DFT results

Sc on Al's site next to Zr on Al's site in wurtzite AlN (P63mc) (charge -1, spin 1, about Cs symmetry, nucleus: Al with 4 N at 1.83 to 1.90 Å, 3.24 Å from the atom with the most spin, mean of 2 alike) was studied in r2SCAN on HSE06 geometries (remark: the sign means little, as η is near 1), where its ²⁷Al nuclear quadrupole coupling constant (NQCC) equals -2.93 MHz. The Ge-N pair (GeAl–NO) in alpha-Al2O3 (R-3c) (charge -1, spin 1/2, about C1 symmetry, nucleus: Al with 6 O at 1.84 to 2.00 Å, 3.42 Å from the atom with the most spin) was studied in PBEsol on HSE06 geometries (remark: this charge is never the stable one), where its ²⁷Al nuclear quadrupole coupling constant (NQCC) equals -4.22 MHz and its spin-up minus spin-down electron count in the atom's Voronoi cell equals 0.005 electrons.